Crystal & Symmetry & System & Method & Wire-grid extinction ratio at 310 nm [dB] & Wire-grid transmittance at 310 nm [%] \\
\hline
magnesium selenide Mg$_{3}$Se$_{4}$ & P$\bar{3}$m1 & gap: HSE06, wavelength: 310, period: 100, width: 30, height: 150 & Meep, on r2SCAN+rVV10 with the gap of HSE06 & 11.8 & 73 \\